When N2O adsorbed on Si(100)-(2×1), with one F on each dimer atom (coverage 0.85 per nm², reacted: split into N2 (unbound) and O (on Si), 1 N-O bond opened) is calculated with HSE06-D3//r2SCAN+rVV10 (remark: not checked against measurements; other products may be lower), the reactive adsorption energy from the gas (negative if exothermic) is -5.23 eV.